Relaxed structures from a DFT study of these cases:
- C on Ga's site with added H near the interface of Al2O3 on GaN(0001)
- C on Ga's site near the interface of Al2O3 on GaN(0001)

They can include metastable forms and reference structures, such as a clean host or a free molecule. Learned potentials proposed many of the starting structures, and made any amorphous part.

A periodic cell (Al52CGa74H4N75O79, net moment 1 μB), relaxed in HSE06:
285
Lattice="11.4785 0 0 -0.4415 11.47 0 -0.3313 -0.3754 23.6772" pbc="T T T"
N 7.86 5.498 0.043
N 0.792 10.093 0.035
N 8.741 2.458 0.114
N 2.527 4.005 0.084
N 10.954 4.787 0.119
N 6.961 8.556 0.148
N 6.539 0.177 0.234
N 0.337 1.693 0.191
N 4.75 6.266 0.161
N 1.686 7.065 0.25
N 3.906 9.369 0.18
N 10.045 7.833 0.285
N 9.151 10.89 0.276
Ga 5.159 1.486 0.674
Ga 2.16 2.195 0.701
Ga 7.356 3.739 0.672
Ga 4.312 4.474 0.748
Ga 2.547 10.63 0.733
Ga 8.301 0.734 0.847
Ga 10.476 3.013 0.765
Ga 1.224 5.245 0.791
Ga 9.577 6.004 0.792
Ga 6.555 6.753 0.764
Ga 3.486 7.578 0.805
Ga 0.342 8.361 0.82
Ga 5.669 9.832 0.819
Ga 10.962 11.343 0.785
Ga 8.684 9.086 0.873
N 5.19 1.455 2.668
N 2.117 2.213 2.673
N 10.505 2.984 2.719
N 7.399 3.74 2.677
N 4.312 4.502 2.714
N 1.231 5.271 2.735
N 9.615 6.022 2.744
N 6.535 6.798 2.728
N 3.447 7.575 2.745
N 2.55 10.637 2.7
N 10.955 11.391 2.729
N 8.291 0.705 2.777
N 0.359 8.343 2.758
N 8.724 9.104 2.797
N 5.654 9.868 2.759
Ga 3.438 0.95 3.339
Ga 5.644 3.229 3.334
Ga 6.512 0.198 3.366
Ga 0.358 1.712 3.351
Ga 8.731 2.498 3.367
Ga 2.554 3.988 3.354
Ga 10.946 4.761 3.377
Ga 7.844 5.511 3.355
Ga 4.769 6.285 3.352
Ga 1.683 7.052 3.367
Ga 10.058 7.812 3.363
Ga 6.96 8.579 3.397
Ga 3.876 9.37 3.36
Ga 0.802 10.132 3.375
Ga 9.183 10.896 3.385
N 6.524 0.2 5.32
N 3.432 0.96 5.302
N 0.357 1.716 5.313
N 8.747 2.489 5.328
N 5.65 3.244 5.3
N 2.548 4.002 5.316
N 10.949 4.766 5.335
N 7.855 5.535 5.311
N 4.768 6.307 5.309
N 1.681 7.053 5.312
N 10.063 7.821 5.311
N 6.974 8.603 5.344
N 3.878 9.375 5.316
N 0.797 10.136 5.317
N 9.192 10.899 5.337
Ga 4.32 4.52 5.929
Ga 3.442 7.586 5.935
Ga 0.356 8.34 5.902
Ga -0.079 -0.062 5.969
Ga 8.296 0.7 5.956
Ga 5.193 1.468 5.952
Ga 2.113 2.225 5.975
Ga 10.517 2.981 5.976
Ga 7.414 3.758 5.953
Ga 1.232 5.279 5.97
Ga 9.619 6.043 5.952
Ga 6.537 6.812 5.95
Ga 8.756 9.108 5.954
Ga 5.645 9.886 5.957
Ga 2.557 10.651 5.956
N 0.367 8.341 7.827
N -0.059 -0.071 7.929
N 8.304 0.693 7.912
N 5.181 1.477 7.905
N 2.107 2.239 7.942
N 10.532 2.974 7.941
N 7.426 3.773 7.906
N 4.315 4.543 7.876
N 1.22 5.295 7.947
N 9.626 6.054 7.912
N 6.546 6.836 7.9
N 3.432 7.603 7.89
N 8.79 9.11 7.91
N 5.651 9.898 7.91
N 2.549 10.656 7.912
Ga 8.746 2.48 8.537
Ga 5.642 3.268 8.506
Ga 4.768 6.332 8.496
Ga 1.663 7.105 8.504
Ga 10.128 7.826 8.519
Ga 7.007 8.635 8.511
Ga 3.878 9.388 8.532
Ga 0.798 10.08 8.525
Ga 6.521 0.225 8.552
Ga 3.422 0.959 8.587
Ga 0.364 1.689 8.626
Ga 2.568 4.025 8.556
Ga 10.916 4.772 8.574
Ga 7.863 5.565 8.559
Ga 9.21 10.903 8.558
N 5.635 3.306 10.431
N 4.734 6.39 10.423
N 7.085 8.683 10.444
N 6.497 0.27 10.499
N 3.355 0.931 10.546
N 8.749 2.488 10.471
N 2.558 4.096 10.523
N 10.882 4.761 10.547
N 7.879 5.617 10.523
N 1.453 7.307 10.523
N 10.466 7.889 10.498
N 3.877 9.409 10.475
N 0.746 9.731 10.499
N 9.247 10.91 10.503
N 0.368 1.609 10.624
C 0.383 8.319 10.764
Ga 1.162 5.368 11.042
Ga 10.49 2.929 11.148
Ga 7.416 3.777 11.055
Ga 4.369 4.606 11.082
Ga 6.519 6.91 11.075
Ga 3.413 7.665 11.111
Ga 8.905 9.127 11.082
Ga 5.683 9.933 11.059
Ga 8.298 0.699 11.156
Ga 5.145 1.544 11.159
Ga 2.114 2.278 11.223
Ga 2.514 10.573 11.214
Ga 9.642 6.083 11.31
Ga -0.481 11.206 11.278
H 8.352 0.641 12.693
O 6.618 7.404 12.835
O 4.819 1.966 12.915
O 7.321 3.402 12.869
O 4.764 4.792 12.921
O 1.06 5.114 12.858
O 3.858 7.497 12.887
O 9.141 8.952 12.895
O 5.353 9.967 12.865
O 1.837 2.546 13.06
O 10.383 3.031 13.066
O 9.056 6.136 13.119
O -0.174 10.747 13.06
O 2.579 10.867 13.078
O 0.212 7.866 13.636
Al 5.604 3.322 13.741
Al 8.19 7.695 13.681
Al 0.475 3.648 13.816
Al 5.316 8.358 13.811
Al 8.716 2.904 13.88
Al 4.015 6.066 13.937
Al 4.185 10.848 13.915
Al 10.676 9.247 14.022
Al 0.831 6.381 14.08
Al 1.601 -0.221 14.318
Al 2.807 2.481 14.567
O 8.642 1.323 14.728
O 2.457 6.127 14.825
O -0.328 5.168 14.854
Al 9.292 5.721 14.934
O 6.966 8.626 14.856
O 5.502 0.453 14.989
O 4.126 3.622 15.013
O 5.1 6.873 15.034
O 4.244 9.397 14.96
O 0.364 0.898 15.083
O 3.001 0.824 15.221
O 6.638 2.952 15.219
O 8.944 4 15.193
O 9.451 7.559 15.156
O 9.48 10.226 15.18
Al 10.129 0.494 15.348
O 0.777 9.853 15.338
O 1.337 3.2 15.4
Al 7.006 1.147 15.564
O 7.474 5.891 15.716
Al 8 9.614 15.927
Al 6.501 7.32 16.128
Al 7.441 4.181 16.319
Al 4.477 0.83 16.482
O 7.28 11.082 16.516
Al 0.599 1.954 16.626
Al -0.2 4.99 16.642
Al 2.402 6.45 16.561
Al 4.034 9.127 16.645
Al 4.349 3.949 16.751
O 10.32 1.357 16.862
O 2.538 8.193 16.853
Al 0.98 9.171 16.905
O 9.709 5.787 16.991
O 0.745 6.367 16.95
Al 9.572 7.573 17.037
O 7.938 8.292 17.125
O 6.136 1.392 17.18
O 3.815 2.355 17.292
O 5.29 8.024 17.344
O 5.918 4.471 17.41
O 10.774 8.845 17.423
O 3.941 10.732 17.436
O -0.093 3.484 17.532
O 3.253 5.199 17.463
O 8.498 3.772 17.79
Al 7.155 0.333 18.044
Al 9.58 2.424 18.026
O 1.491 1.375 18.106
O 1.554 9.856 18.506
Al 9.053 5.315 18.706
O 8.486 1.155 18.752
Al 3.295 2.314 18.976
O 9.687 7.198 19.012
Al 5.056 7.666 19.065
Al 10.269 9.276 19.104
Al 1.516 -0.022 19.215
Al 5.883 4.623 19.226
O 5.896 10.764 19.214
Al 4.072 10.64 19.335
O -0.64 10.994 19.312
Al 0.292 3.433 19.406
O 2.114 3.656 19.358
Al 2.923 5.3 19.389
O 3.733 8.801 19.43
O 8.681 10.096 19.369
O 10.55 2.159 19.529
O 10.697 4.929 19.475
O 4.646 6.004 19.458
O 1.673 6.629 19.48
O 3.383 0.599 19.599
Al 9.845 0.469 19.68
O 4.788 3.266 19.692
O 7.532 5.183 19.719
Al 1.93 8.433 19.658
Al -0.202 6.646 19.807
O 6.481 8.082 19.941
Al 7.102 9.669 19.853
O 0.103 8.483 20.081
O 1.568 -0.276 21.143
O 0.53 3.602 21.326
O 3.04 5.117 21.311
O 3.969 10.62 21.314
O 9.302 0.615 21.413
O 6.723 2.088 21.361
O 5.803 4.763 21.538
O 2.027 8.654 21.474
O 3.398 2.274 21.563
Al 5.23 2.935 21.568
O 8.957 3.848 21.593
O 10.777 6.309 21.557
O 7.229 9.748 21.626
Al 3.159 0.45 21.672
Al 7.6 5.122 21.654
O 8.013 6.914 21.73
O 10.024 9.256 21.748
O 4.821 7.641 21.751
Al 0.465 9.593 21.76
Al 8.341 2.125 21.9
Al 2.23 3.629 21.871
Al 10.602 4.514 21.907
Al 6.623 8.062 21.884
Al 4.475 5.891 21.969
Al 3.657 9.005 21.999
Al 9.625 7.518 22.134
Al 8.752 10.464 22.133
H -0.013 1.303 22.849
H 6.243 -0.226 22.892
H 1.35 6.716 22.909
N 3.094 0.513 23.654
N 5.258 2.867 23.66

A periodic cell (Al52CGa74H4N75O79, charge -1), relaxed in HSE06:
285
Lattice="11.4785 0 0 -0.4415 11.47 0 -0.3313 -0.3754 23.6772" pbc="T T T"
N 7.862 5.496 0.036
N 0.791 10.092 0.035
N 8.742 2.456 0.105
N 2.522 4.002 0.091
N 10.955 4.785 0.119
N 6.964 8.556 0.143
N 6.537 0.178 0.225
N 0.337 1.691 0.191
N 4.748 6.264 0.154
N 1.684 7.063 0.248
N 3.905 9.368 0.18
N 10.048 7.83 0.278
N 9.152 10.89 0.27
Ga 5.156 1.486 0.676
Ga 2.158 2.193 0.709
Ga 7.356 3.737 0.666
Ga 4.31 4.474 0.748
Ga 2.544 10.627 0.738
Ga 8.299 0.733 0.838
Ga 10.475 3.011 0.764
Ga 1.222 5.246 0.799
Ga 9.577 6.004 0.789
Ga 6.553 6.751 0.755
Ga 3.484 7.576 0.805
Ga 0.343 8.361 0.821
Ga 5.668 9.833 0.811
Ga 10.964 11.341 0.786
Ga 8.686 9.084 0.866
N 5.182 1.454 2.666
N 2.112 2.212 2.678
N 10.502 2.981 2.716
N 7.394 3.736 2.668
N 4.306 4.5 2.711
N 1.227 5.275 2.741
N 9.61 6.02 2.737
N 6.525 6.793 2.713
N 3.435 7.574 2.745
N 5.643 9.871 2.746
N 2.537 10.634 2.705
N 10.956 11.387 2.728
N 8.285 0.707 2.764
N 0.352 8.342 2.755
N 8.719 9.104 2.787
Ga 3.431 0.946 3.346
Ga 5.639 3.227 3.333
Ga 7.837 5.509 3.347
Ga 6.507 0.198 3.361
Ga 0.353 1.709 3.358
Ga 8.726 2.497 3.366
Ga 2.548 3.989 3.36
Ga 10.94 4.76 3.381
Ga 4.76 6.284 3.351
Ga 1.67 7.058 3.387
Ga 10.053 7.811 3.363
Ga 6.946 8.577 3.377
Ga 3.867 9.37 3.36
Ga 0.793 10.121 3.395
Ga 9.179 10.901 3.374
N 6.519 0.202 5.309
N 3.423 0.953 5.307
N 0.353 1.711 5.317
N 8.743 2.492 5.321
N 5.642 3.241 5.295
N 2.54 4.001 5.318
N 10.944 4.765 5.331
N 7.842 5.532 5.294
N 4.752 6.306 5.303
N 1.654 7.066 5.336
N 10.043 7.822 5.3
N 6.943 8.599 5.308
N 3.862 9.378 5.309
N 0.78 10.114 5.34
N 9.189 10.914 5.312
Ga 4.314 4.518 5.929
Ga 6.528 6.811 5.939
Ga 3.429 7.59 5.938
Ga 8.724 9.119 5.909
Ga 5.633 9.888 5.947
Ga -0.086 -0.068 5.981
Ga 8.291 0.702 5.954
Ga 5.188 1.464 5.955
Ga 2.106 2.223 5.983
Ga 10.513 2.982 5.981
Ga 7.409 3.759 5.952
Ga 1.224 5.281 5.979
Ga 9.605 6.045 5.952
Ga 0.304 8.329 5.978
Ga 2.542 10.643 5.971
N 8.703 9.161 7.811
N -0.055 -0.083 7.94
N 8.301 0.704 7.905
N 5.177 1.473 7.903
N 2.105 2.237 7.947
N 10.538 2.973 7.942
N 7.421 3.765 7.899
N 4.312 4.537 7.872
N 9.605 6.037 7.884
N 6.538 6.831 7.879
N 3.42 7.609 7.885
N 0.261 8.311 7.928
N 5.622 9.914 7.888
N 2.528 10.648 7.923
N 1.224 5.301 7.952
Ga 8.75 2.482 8.537
Ga 5.643 3.264 8.505
Ga 4.766 6.332 8.483
Ga 1.65 7.116 8.512
Ga 6.971 8.645 8.495
Ga 3.873 9.393 8.541
Ga 9.198 10.889 8.537
Ga 6.524 0.224 8.556
Ga 3.421 0.956 8.593
Ga 0.364 1.679 8.638
Ga 2.567 4.026 8.562
Ga 10.91 4.788 8.566
Ga 7.86 5.559 8.565
Ga 0.785 10.051 8.562
Ga 9.908 7.835 8.66
N 5.656 3.298 10.425
N 4.779 6.366 10.404
N 7.019 8.683 10.415
N 6.529 0.274 10.508
N 8.777 2.47 10.471
N 2.577 4.096 10.526
N 10.924 4.778 10.532
N 7.894 5.579 10.524
N 1.654 7.303 10.527
N 3.92 9.423 10.48
N 0.902 9.746 10.547
N 9.281 10.844 10.478
N 3.39 0.954 10.552
N 0.388 1.591 10.639
C 0.625 8.308 10.866
Ga 8.982 8.956 10.894
Ga 1.205 5.393 11.043
Ga 6.555 6.9 11.04
Ga 8.354 0.652 11.143
Ga 10.516 2.939 11.133
Ga 7.439 3.762 11.053
Ga 4.394 4.6 11.073
Ga 3.527 7.659 11.107
Ga 5.712 9.933 11.063
Ga 5.179 1.552 11.166
Ga 2.13 2.288 11.226
Ga 2.588 10.605 11.221
Ga 9.694 6.138 11.29
N 10.956 7.951 11.264
Ga -0.459 11.147 11.277
H 8.43 0.632 12.681
O 6.57 7.351 12.821
O 9.018 8.929 12.808
O 4.843 1.992 12.917
O 7.341 3.395 12.873
O 4.776 4.79 12.908
O 1.043 5.214 12.865
O 3.844 7.46 12.907
O 5.351 9.934 12.87
O 1.851 2.645 13.055
O 10.401 3.066 13.054
O 9.046 6.126 13.105
O -0.177 10.701 13.081
O 2.601 10.905 13.089
Al 8.128 7.66 13.638
Al 5.628 3.343 13.73
Al 0.472 3.716 13.804
Al 5.293 8.316 13.808
Al 8.746 2.906 13.863
Al 10.495 9.225 13.862
Al 4.198 10.806 13.919
Al 4.002 6.02 13.967
O 0.246 8.001 13.964
Al 0.828 6.446 14.13
Al 1.639 -0.189 14.345
Al 2.804 2.572 14.571
O 8.648 1.332 14.726
O 6.939 8.603 14.846
O -0.342 5.206 14.851
Al 9.269 5.725 14.917
O 2.443 6.132 14.867
O 5.501 0.425 14.982
O 0.352 0.941 15.022
O 4.118 3.723 15.017
O 4.235 9.359 14.962
O 5.09 6.84 15.052
O 9.38 7.561 15.127
O 9.485 10.211 15.13
O 3.014 0.946 15.219
O 6.615 2.952 15.231
O 8.949 3.994 15.19
Al 10.139 0.485 15.322
O 1.311 3.252 15.409
Al 7.002 1.14 15.547
O 1.134 10.093 15.57
O 7.46 5.872 15.72
Al 7.998 9.59 15.891
Al 6.491 7.307 16.127
Al 7.447 4.167 16.324
Al 4.463 0.836 16.462
O 7.294 11.067 16.488
Al 0.61 1.933 16.603
Al -0.215 4.951 16.628
Al 2.391 6.417 16.609
Al 4.006 9.114 16.645
Al 4.377 3.965 16.763
O 10.343 1.296 16.864
O 9.704 5.79 16.977
O 0.754 6.272 17.045
Al 9.586 7.578 17.006
O 2.547 8.142 16.951
Al 1.043 9.209 16.973
O 7.95 8.299 17.12
O 6.141 1.372 17.167
O 3.84 2.371 17.292
O 5.292 8.028 17.348
O 5.94 4.47 17.435
O 10.814 8.834 17.405
O 3.935 10.729 17.431
O -0.135 3.443 17.526
O 3.282 5.189 17.5
O 8.515 3.754 17.785
Al 7.164 0.311 18.019
Al 9.607 2.404 18.006
O 1.508 1.379 18.104
O 1.596 9.856 18.588
O 8.495 1.136 18.731
Al 9.06 5.309 18.692
Al 3.283 2.311 18.957
O 9.703 7.202 19
Al 5.064 7.663 19.065
Al 10.28 9.252 19.091
Al 1.522 -0.016 19.23
Al 5.89 4.622 19.247
O 5.9 10.753 19.201
Al 4.065 10.637 19.325
O -0.629 10.977 19.304
Al 0.287 3.42 19.404
O 2.104 3.649 19.358
Al 2.936 5.284 19.403
O 8.693 10.081 19.366
O 10.556 2.138 19.531
O 10.699 4.918 19.469
O 4.657 6.006 19.487
O 1.694 6.616 19.521
O 3.756 8.795 19.469
O 3.388 0.609 19.607
Al 9.848 0.449 19.666
O 4.776 3.272 19.701
O 7.547 5.178 19.719
Al 1.949 8.416 19.686
Al -0.187 6.632 19.791
Al 7.109 9.661 19.842
O 6.493 8.071 19.939
O 0.11 8.468 20.085
O 1.562 -0.262 21.157
O 0.53 3.592 21.329
O 3.05 5.099 21.32
O 3.971 10.628 21.321
O 9.299 0.607 21.402
O 6.723 2.089 21.357
O 5.815 4.76 21.533
O 10.781 6.299 21.548
O 2.029 8.658 21.493
O 3.399 2.271 21.58
Al 5.226 2.932 21.567
O 8.963 3.841 21.592
O 7.232 9.746 21.618
Al 3.16 0.452 21.678
Al 7.611 5.119 21.652
O 8.022 6.912 21.728
O 10.029 9.254 21.748
O 4.83 7.641 21.759
Al 0.466 9.596 21.76
Al 8.343 2.12 21.891
Al 2.228 3.62 21.88
Al 10.606 4.509 21.908
Al 6.63 8.06 21.879
Al 4.483 5.89 21.96
Al 3.665 9.008 21.996
Al 9.636 7.514 22.125
Al 8.754 10.46 22.127
H -0.009 1.3 22.849
H 6.235 -0.221 22.883
H 1.347 6.713 22.907
N 3.091 0.511 23.661
N 5.257 2.866 23.658

A periodic cell (Al52CGa74H4N75O79, charge -1), relaxed in HSE06:
285
Lattice="11.4785 0 0 -0.4415 11.47 0 -0.3313 -0.3754 23.6772" pbc="T T T"
N 7.865 5.492 0.036
N 0.794 10.091 0.033
N 8.746 2.452 0.106
N 2.528 4 0.087
N 10.958 4.783 0.111
N 4.755 6.261 0.149
N 6.968 8.553 0.141
N 6.543 0.175 0.225
N 0.341 1.688 0.186
N 1.689 7.062 0.241
N 3.912 9.367 0.175
N 10.051 7.828 0.278
N 9.154 10.886 0.269
Ga 5.161 1.482 0.672
Ga 2.161 2.191 0.703
Ga 7.36 3.733 0.664
Ga 4.315 4.472 0.742
Ga 2.549 10.625 0.73
Ga 8.305 0.729 0.841
Ga 10.479 3.009 0.758
Ga 1.225 5.243 0.787
Ga 9.582 6 0.784
Ga 6.558 6.75 0.754
Ga 3.491 7.573 0.794
Ga 0.347 8.358 0.815
Ga 5.675 9.83 0.81
Ga 10.965 11.339 0.782
Ga 8.69 9.081 0.865
N 5.191 1.451 2.661
N 2.117 2.211 2.672
N 10.508 2.978 2.711
N 7.4 3.732 2.666
N 4.312 4.498 2.706
N 1.233 5.271 2.729
N 9.616 6.016 2.733
N 6.535 6.794 2.713
N 3.447 7.572 2.734
N 0.359 8.34 2.75
N 5.657 9.867 2.746
N 2.548 10.634 2.695
N 10.957 11.387 2.725
N 8.294 0.701 2.768
N 8.726 9.101 2.786
Ga 3.438 0.948 3.336
Ga 5.644 3.225 3.328
Ga 7.843 5.505 3.343
Ga 4.769 6.282 3.343
Ga 3.878 9.368 3.348
Ga 6.515 0.195 3.36
Ga 0.359 1.707 3.354
Ga 8.734 2.493 3.363
Ga 2.553 3.988 3.353
Ga 10.948 4.756 3.372
Ga 1.682 7.053 3.367
Ga 10.057 7.807 3.357
Ga 6.96 8.576 3.386
Ga 0.802 10.125 3.377
Ga 9.186 10.892 3.383
N 6.528 0.2 5.309
N 3.431 0.962 5.295
N 0.359 1.709 5.313
N 8.751 2.484 5.32
N 5.645 3.24 5.29
N 2.544 4.004 5.313
N 10.954 4.759 5.322
N 7.847 5.526 5.29
N 4.765 6.305 5.295
N 1.676 7.059 5.309
N 10.052 7.812 5.294
N 6.968 8.6 5.325
N 3.88 9.379 5.296
N 0.796 10.127 5.317
N 9.197 10.897 5.329
Ga 5.195 1.464 5.947
Ga 7.412 3.751 5.945
Ga 4.317 4.52 5.924
Ga 9.611 6.029 5.941
Ga 6.536 6.808 5.939
Ga 3.444 7.592 5.921
Ga 0.331 8.332 5.918
Ga 8.749 9.102 5.949
Ga 5.646 9.886 5.947
Ga 2.56 10.65 5.947
Ga -0.075 -0.07 5.978
Ga 8.302 0.694 5.958
Ga 2.112 2.227 5.978
Ga 10.52 2.978 5.978
Ga 1.229 5.286 5.974
N 0.309 8.329 7.838
N -0.043 -0.085 7.941
N 8.315 0.686 7.911
N 5.183 1.472 7.896
N 2.107 2.25 7.944
N 10.54 2.966 7.939
N 7.417 3.751 7.889
N 4.309 4.545 7.868
N 1.22 5.321 7.949
N 9.603 6.011 7.869
N 6.542 6.832 7.88
N 3.44 7.622 7.864
N 8.764 9.112 7.88
N 5.648 9.91 7.892
N 2.559 10.663 7.893
Ga 8.751 2.475 8.532
Ga 5.634 3.265 8.497
Ga 4.765 6.34 8.478
Ga 1.664 7.15 8.493
Ga 6.994 8.635 8.503
Ga 3.886 9.401 8.529
Ga 0.821 10.051 8.516
Ga 6.529 0.227 8.553
Ga 3.424 0.968 8.582
Ga 0.369 1.68 8.635
Ga 2.558 4.046 8.561
Ga 10.911 4.778 8.572
Ga 7.849 5.544 8.552
Ga 10.049 7.782 8.579
Ga 9.219 10.877 8.558
N 5.609 3.293 10.417
N 4.744 6.385 10.402
N 9.972 7.71 10.443
N 6.987 8.693 10.427
N 6.516 0.286 10.506
N 3.372 0.983 10.546
N 8.761 2.476 10.467
N 2.541 4.137 10.526
N 10.89 4.775 10.537
N 7.781 5.525 10.503
N 1.596 7.388 10.48
N 3.896 9.444 10.476
N 0.913 9.767 10.485
N 9.276 10.868 10.505
N 0.379 1.603 10.638
Ga 7.387 3.73 11.046
Ga 1.154 5.449 11.045
Ga 8.829 9.057 11.033
Ga 8.338 0.679 11.147
Ga 10.504 2.948 11.134
Ga 4.365 4.614 11.07
Ga 6.519 6.896 11.051
Ga 3.511 7.681 11.121
C 0.955 8.506 11.135
Ga 5.682 9.951 11.057
Ga 5.157 1.561 11.168
Ga 2.11 2.325 11.224
Ga 9.525 6.07 11.245
Ga 2.599 10.656 11.237
Ga -0.447 11.175 11.284
H 8.396 0.636 12.686
O 6.601 7.385 12.821
O 4.832 1.999 12.92
O 7.326 3.383 12.873
O 4.773 4.798 12.902
O 1.018 5.251 12.864
O 3.859 7.464 12.906
O 9.075 8.96 12.89
O 5.353 9.942 12.868
O 1.84 2.677 13.058
O 10.388 3.07 13.056
O 9.018 6.111 13.12
O -0.156 10.742 13.085
O 2.611 10.938 13.096
Al 5.62 3.347 13.734
Al 8.16 7.664 13.668
Al 0.452 3.741 13.808
Al 5.308 8.322 13.815
Al 8.736 2.905 13.865
Al 10.549 9.286 13.911
Al 4.204 10.809 13.923
Al 4.002 6.024 13.971
Al 0.815 6.464 14.145
O 0.209 8.01 14.113
Al 1.648 -0.142 14.357
Al 2.79 2.605 14.579
O 8.641 1.331 14.73
O -0.356 5.203 14.855
Al 9.248 5.709 14.928
O 2.44 6.136 14.864
O 6.941 8.612 14.861
O 5.491 0.432 14.988
O 0.34 0.974 15.024
O 4.113 3.748 15.02
O 5.099 6.846 15.045
O 4.237 9.363 14.961
O 3.001 0.978 15.224
O 6.6 2.95 15.237
O 8.935 3.981 15.202
O 9.337 7.529 15.161
O 9.503 10.225 15.175
Al 10.134 0.501 15.339
O 1.301 3.278 15.417
Al 6.995 1.14 15.554
O 1.113 10.137 15.577
O 7.442 5.857 15.751
Al 8.005 9.592 15.91
Al 6.493 7.309 16.136
Al 7.435 4.156 16.343
Al 4.456 0.845 16.468
O 7.289 11.071 16.493
Al 0.605 1.946 16.613
Al -0.215 4.945 16.63
Al 2.385 6.42 16.607
Al 4.002 9.116 16.645
Al 4.373 3.973 16.77
O 10.341 1.299 16.881
O 2.536 8.149 16.931
O 9.704 5.774 16.995
Al 9.574 7.564 17.019
Al 1.03 9.21 16.956
O 0.755 6.261 17.056
O 7.942 8.304 17.143
O 6.135 1.374 17.174
O 3.836 2.38 17.295
O 5.282 8.024 17.349
O 10.809 8.822 17.405
O 3.93 10.733 17.429
O -0.139 3.444 17.539
O 5.933 4.46 17.452
O 3.283 5.201 17.503
O 8.506 3.745 17.8
Al 7.16 0.313 18.026
Al 9.601 2.402 18.022
O 1.506 1.385 18.11
O 1.59 9.854 18.578
O 8.491 1.132 18.742
Al 9.059 5.3 18.702
Al 3.285 2.313 18.964
O 9.702 7.196 19.008
Al 5.061 7.66 19.066
Al 10.282 9.251 19.088
Al 1.522 -0.018 19.225
O 5.899 10.746 19.199
Al 5.888 4.618 19.261
Al 4.065 10.636 19.323
O -0.629 10.976 19.299
Al 0.288 3.414 19.41
O 2.106 3.652 19.36
Al 2.931 5.289 19.405
O 8.696 10.078 19.37
O 10.554 2.134 19.542
O 10.695 4.91 19.492
O 4.654 6.004 19.497
O 1.691 6.619 19.523
O 3.752 8.794 19.463
O 3.388 0.606 19.604
Al 9.849 0.444 19.67
O 4.777 3.264 19.708
O 7.547 5.176 19.726
Al 1.945 8.42 19.682
Al -0.187 6.631 19.794
Al 7.11 9.653 19.837
O 6.493 8.065 19.938
O 0.109 8.469 20.086
O 1.563 -0.265 21.153
O 0.533 3.583 21.332
O 3.047 5.1 21.321
O 3.972 10.626 21.316
O 9.302 0.603 21.406
O 6.725 2.081 21.359
O 5.816 4.754 21.531
O 2.03 8.659 21.491
O 3.399 2.267 21.578
Al 5.229 2.925 21.569
O 8.962 3.837 21.593
O 10.787 6.302 21.553
O 7.232 9.742 21.614
Al 3.161 0.448 21.673
Al 7.612 5.116 21.654
O 8.024 6.909 21.729
O 4.831 7.64 21.757
O 10.03 9.252 21.75
Al 0.466 9.595 21.757
Al 8.345 2.115 21.891
Al 2.231 3.618 21.878
Al 10.607 4.507 21.895
Al 6.632 8.057 21.877
Al 4.485 5.888 21.953
Al 3.668 9.007 21.991
Al 9.637 7.513 22.125
Al 8.753 10.455 22.126
H -0.005 1.297 22.844
H 6.244 -0.224 22.883
H 1.35 6.712 22.9
N 3.096 0.509 23.656
N 5.261 2.863 23.656
